Simulation summary

- the reaction AlH(CH3)2* → AlH(CH3)* + CH3* on Al-terminated RuAl(100) precovered with 1.9 PF3 per nm², 1.07 nm² cell: harmonic transition-state theory on optB88-vdW//rev-vdW-DF2 (remark: the same calculation in rev-vdW-DF2 missed its lab check on clean surfaces' barriers; it may split as it lands) log10 of the forward rate constant in s⁻¹ (200 °C) 5.3, log10 of the forward rate constant in s⁻¹ (300 °C) 6.7, log10 of the forward rate constant in s⁻¹ (400 °C) 7.7
- HF-induced splitting of Ga(OH)2(H2O)-AsH2 (GaAs model cluster) at its Ga–As bond under aqueous conditions, no further explicit waters, etchant at 1 mol/L, a path on which the metal first binds the new group: ωB97M-V/C-PCM//B3LYP-D4 (remark: this method missed its lab check; the change with temperature is unreliable; the metal has fewer neighbors than in many solids, so may react far more easily than its film; the metal may hold too few waters; ωB97M-V's barriers on metals are below measured ones) log10 of the Eyring rate per bond in s⁻¹ (80 °C, 1 mol/L of etchant) -2.1
- acetylacetone (enol) adsorbed on bare anatase TiO2(001), coverage 0.78 per nm², intact: r2SCAN+rVV10 (remark: the real surface's reconstruction is left out; the surface is metastable, as it has a lower form; at best metastable, as a reacted form is lower in r2SCAN+rVV10; a bond of the surface opens) adsorption energy (negative if bound) -2.36 eV
- the product complex of the gas-phase protolysis TiH2Cl2 + H2 → TiH3Cl + HCl, singlet: PBE0-D3(BJ)//ωB97X-D3(BJ) (remark: not checked against measurements) enthalpy at 298 K relative to the separated reactants 167.4 kJ/mol
- *AlH(CH3)2Cl + *Cu → *AlH(CH3)Cl + *Cu(CH3) on CuAl(001) (η2, Al/Cu-terminated, cell axes b < c < a): optB88-vdW//rev-vdW-DF2 (remark: this method puts whole depositions too far uphill) reaction energy (each species adsorbed separately) -0.34 eV
- the gas-phase addition Mo((CH3)3CN)2Cl2 + CH3OH → Mo((CH3)3CNH)((CH3)3CN)(CH3O)Cl2: r2SCAN-D4//ωB97X-D3(BJ) (remark: not checked against measurements) activation enthalpy at 298 K (from separated reactants, singlet path) 25.0 kJ/mol
- initially bare Si(111), with adatoms and rest atoms (2×2), after adsorbing 7.8 Br per nm², removal of one surface atom as SiBr4(g), 1.53 nm² cell: rev-vdW-DF2//r2SCAN+rVV10 (remark: not checked against measurements; a rebuilt layer, which a real surface needn't reach; an upper bound) removal energy (at the easiest site found, with any ligands taken from the surface) 4.24 eV
- Ba/Ta-codoped ZrO2 in the antipolar Pbca phase, 6.25 cation% Ba and 12.5 cation% Ta, stress-free, one quasi-random Zr26Ta4Ba2O64 cell: r2SCAN+rVV10 (remark: not checked against measurements) shortest edge of the pseudocubic cell 5.061 Å, middle edge of the pseudocubic cell 5.113 Å, longest edge of the pseudocubic cell 5.289 Å